Simulation summary

We ran DFT (LDA) on a two-dimensional structure of hexagonal ordered InSe0.5S0.5 (P63mc) (1-layer-thick film) and found that its electron band mass is 0.19 mₑ.
We ran N12 on RbTl2F7 (Cmmm) and found that its electron band mass is 0.44 mₑ.
We ran DFT (LDA) on monoclinic ordered Hg0.4Zn0.6Te (Cm) (remark: doubtful: the gap is so narrow that the bands may be inverted) and found that its electron band mass is 0.02 mₑ.
When monoclinic InCdCsP2 (C2/m) is calculated with PBEsol+D3, the electron band mass is 0.14 mₑ.
We ran TASK on rhombohedral Po3Bi2 (R-3m) and found that its electron band mass is 0.06 mₑ.
When a two-dimensional structure of monoclinic Zr2Hf3S2Se8 (Cm) (1-layer-thick film) is calculated with r2SCAN+D3(BJ) (remark: doubtful), the electron band mass is 0.39 mₑ.
When KAuBr3 (C2/m) is calculated with DFT-PBEsol, the electron band mass is 0.20 mₑ.
When trigonal MgRaPH (P3m1) is calculated with SOGGA, the electron band mass is 0.30 mₑ.
We ran DFT-HSE06 on tetragonal AlB2P2As (I-4m2) (remark: doubtful) and found that its electron band mass is 0.38 mₑ.
When cubic ordered BaTe0.25Se0.75 (Im-3m) is calculated with DFT (LDA), the electron band mass is 0.23 mₑ.
We ran DFT (LDA) on triclinic Co4Se4Br3Cl (P1) and found that its electron band mass is 0.48 mₑ.
We ran DFT-r2SCAN on monoclinic Zn2SrK2S4 (C2/m) and found that its electron band mass is 0.31 mₑ.